We ran HSE06 on MgBeC (P4/nmm) and found that its calculated band gap is 2.18 eV.
When CaBi (P6₃/mmc) is calculated with rev-vdW-DF2, the magnetic moment is 0.00 μB/atom.
When AlAsO₄ (I4̄) is calculated with r2SCAN, the calculated least direct gap is 5.37 eV.
When SnO2 (P42/mnm) is measured, the electronic permittivity is 4 (rutile). We ran r2SCAN on rutile SnO₂ (P4₂/mnm) and found that its electronic permittivity is 4.12, its lowest optical vibration at Γ is 120 cm⁻¹ and its highest vibration at Γ, with the longitudinal shift is 764 cm⁻¹.